According to DFT-LDA, LaMnIn5 (P4/mmm) has an average DOS within approximately ±0.4 eV of the Fermi level of 0.589 states/eV per atom, a spin polarization near the Fermi level of -22.51 % and a largest single-site spin moment (m_max) of 3.586 μ_B.
According to rMS-RPBEl, tetragonal In₄Sb₃Se (I4̄2m, #121) has an average DOS within approximately ±0.4 eV of the Fermi level of 0.291 states/eV per atom.
According to HISS, a neutral Mo vacancy (VMo) (site 1 of 2) in tetragonal W₃Mo₄ (I4/mmm, #139) (35-atom host supercell) has an average DOS within approximately ±0.4 eV of the Fermi level of 0.398 states/eV per atom.
At the r2SCAN meta-GGA level, Zn substituting for In in La4InTe3 (I4/mmm) (1 in 4) shows an average DOS within approximately ±0.4 eV of the Fermi level of 0.508 states/eV per atom.
At the OFR2 level, monoclinic Hf₄Ni₃Cu (Pm, #6) shows an average DOS within approximately ±0.4 eV of the Fermi level of 0.698 states/eV per atom.
At the AM05 level, Pt substituting for Pd (PtPd) in hexagonal Y₂PdAs₂ (P6₃mc, #186) (1/8 substitution) (remark: doubtful) shows an average DOS within approximately ±0.4 eV of the Fermi level of 0.243 states/eV per atom.
According to vdW-DF2, neutral Ru on the Ir site (RuIr) in rhombohedral RuIr₃O₈ (R3̄, #148) (24-atom host supercell) has an average DOS within approximately ±0.4 eV of the Fermi level of 0.603 states/eV per atom.
According to HSEsol, Ba substituting for K (BaK) (8-fold site) in tetragonal K₃ZnF₆ (I4/m, #87) (1/9 substitution) has an average DOS within approximately ±0.4 eV of the Fermi level of 0.374 states/eV per atom.
At the BEEF-vdW level, La4Cu4As3P (Imm2) shows an average DOS within approximately ±0.4 eV of the Fermi level of 0.644 states/eV per atom.
At the r2SCAN-L level, La2CuO4 (Cmce) shows an average DOS within approximately ±0.4 eV of the Fermi level of 0.146 states/eV per atom.
At the r2SCAN meta-GGA level, monoclinic La₂Fe₂SiGe₃ (Pm, #6) shows an average DOS within approximately ±0.4 eV of the Fermi level of 0.524 states/eV per atom and a mixing energy relative to LaFeSi₂ and LaFeGe₂ in the P21/m structure of -29.77 meV atom⁻¹.
According to OFR2, a neutral Pt vacancy (VPt) in orthorhombic Y₅Rh₂Pt (Fmmm, #69) (32-atom host supercell) has an average DOS within approximately ±0.4 eV of the Fermi level of 0.889 states/eV per atom.
At the GGA-PBEsol level, Au substituting for Ni (AuNi) in cubic Co₅NiS₈ (F4̄3m, #216) (1/4 substitution) shows an average DOS within approximately ±0.4 eV of the Fermi level of 0.584 states/eV per atom.
At the GAM level, tetragonal Y₃Pd₂Ga (P4/mmm, #123) shows an average DOS within approximately ±0.4 eV of the Fermi level of 0.710 states/eV per atom.
At the r2SCAN meta-GGA level, a neutral Ti vacancy (VTi) (site 1 of 2) in orthorhombic Ti₃CrN₄ (Pmmm, #47) (32-atom host supercell) shows an average DOS within approximately ±0.4 eV of the Fermi level of 0.353 states/eV per atom, a spin polarization near the Fermi level of -13.94 %, a net μ_spin per cell of 9.359 μ_B and a largest single-site spin moment (m_max) of 2.313 μ_B.
At the SCAN+rVV10 level, Nb2W2CN3 (P3m1) shows an average DOS within approximately ±0.4 eV of the Fermi level of 0.254 states/eV per atom.
At the TM level, hexagonal Zr₂GaN (P6₃/mmc, #194) shows an average DOS within approximately ±0.4 eV of the Fermi level of 0.360 states/eV per atom.
According to r2SCAN meta-GGA, rhombohedral Pd₃AuBi₆Sb₂ (R3̄, #148) has an average DOS within approximately ±0.4 eV of the Fermi level of 0.418 states/eV per atom.
According to rev-vdW-DF2, Cl substituting for S (ClS) (site 1 of 4) in monoclinic W₃SnS₄Se₄ (Pm, #6) (1/8 substitution) has an average DOS within approximately ±0.4 eV of the Fermi level of 0.278 states/eV per atom.
According to HSE06 hybrid DFT, Bi substituting for Pb (BiPb) in tetragonal Pb₂CdS₂Se (I4/mmm, #139) (1/10 substitution) has an average DOS within approximately ±0.4 eV of the Fermi level of 0.162 states/eV per atom.
At the GGA-PBEsol level, a neutral Ge vacancy (VGe) in orthorhombic Ba₃Ge₂Si₂ (Immm, #71) (35-atom host supercell) shows an average DOS within approximately ±0.4 eV of the Fermi level of 0.598 states/eV per atom.
According to r2SCAN+rVV10, trigonal V₄Au₂CN (P3̄m1, #164) has an average DOS within approximately ±0.4 eV of the Fermi level of 0.647 states/eV per atom.
At the GGA-PBEsol level, orthorhombic Y₂CoIn (Cmcm, #63) shows an average DOS within approximately ±0.4 eV of the Fermi level of 0.827 states/eV per atom.
According to vdW-DF-C09, tetragonal TiP (I4₁md, #109) has an average DOS within approximately ±0.4 eV of the Fermi level of 0.889 states/eV per atom, a spin polarization near the Fermi level of -1.98 % and a largest single-site spin moment (m_max) of 0.306 μ_B.